Simulation summary

formula & system & functional & remark & additional s electron count in the atom's sphere compared with its defect-free value \\
\hline
non-crystalline InGaZnO4 & Ga atom (with a share of the trapped electrons; neighbours O at 1.88, 1.89 and 1.92 Å; nearest metal In at 2.74 Å; 1.74 Å from the defect) at an O vacancy (charge 0; the missing O was bonded to 1 In, 1 Ga and 2 Zn; nearest metals In at 1.7 Å, Ga at 1.7 Å, Zn at 2.4 Å, Zn at 2.8 Å and In at 3.6 Å) & DFT-r2SCAN & a learned potential made the glass & 0.10 \\